- amorphous N57.14Si42.86, P atom occupying a N site (P_N): HSE (remark: this method failed its lab check in oxides; a learned potential made the glass) standard deviation of the (+1/0) trap level above E_V among sites 0.59 eV